At the optB86b-vdW on r²SCAN geometries level, vacancy-mediated Bi diffusion in HfN (space group Fm3̄m) (replacing nitrogen, with a nitrogen-site vacancy as its partner) (remark: not checked against measurements; activation energies built on it missed their lab check) shows a migration barrier in all three dimensions of 3.19 eV and a maximum saddle-point energy of the dopant-moving jumps, with the lowest dopant–vacancy pair as zero of 3.00 eV.
According to r2SCAN, diffusion of the pair of substitutional Co and a vacancy on Ni sites in bulk MnP-type NiSi (remark: not checked against measurements) has a migration energy (Em) of 2.73 eV.
At the RPBE level, diffusion of the interstitial C in bulk CoSi2 (remark: the same calculation in r2SCAN missed its lab check; the defect's lowest form includes an antisite, and might come apart; some host atoms leave their sites in the lowest form) shows a migration energy (Em) of 1.18 eV.
At the PBEsol on r²SCAN geometries level, vacancy-mediated Ti diffusion in Al₃Ru₂ (space group I4/mmm) (replacing ruthenium, with a ruthenium-site vacancy as its partner) (remark: not checked against measurements; a structure wasn't relaxed in its final electronic state; an upper bound; activation energies built on it missed their lab check) shows an Em in the (001) plane of 3.12 eV, an upper bound on the migration barrier for three-dimensional diffusion of 8.04 eV and a maximum saddle-point energy of the dopant-moving jumps, with the lowest dopant–vacancy pair as zero of 1.82 eV.